Computed values

- wurtzite InN, (112̄0) surface plane, thickness t = 3.5 Å: LDA ionization potential 5.70 eV
- PbCdSe₂ in R3̄m, (112̄0) surface plane, thickness t = 8.3 Å: RPBE ionization potential 4.71 eV
- Zn₂HfSnO₆ in R3, point defect Ag_Zn (site 1 of 2), x_Ag = 25%: PBEsol net spin moment of the cell 1 μB, largest spin moment on one atom 0.360 μB
- TaNiAl₂ in I4̄m2, (100) surface plane, thickness t = 7.5 Å: revPBE work function 3.77 eV
- WMoTeSSe₂ in Pm: r²SCAN+D3(BJ) (remark: doubtful) mean electron mass 0.57 electron masses
- CsRbH₂ in R3̄m, (112̄0) surface plane, thickness t = 10.7 Å: PBE+D4 theoretical smallest direct gap 2.139 eV
- R8 Ge, (112̄0) surface plane, 6.2 Å layer with hydrogen surface passivation: PBEsol theoretical smallest direct gap 1.213 eV
- orthorhombic SiS₂, point defect As_S, 1/24 substitution: PBE+D3 net spin moment of the cell 1 μB, largest spin moment on one atom 0.669 μB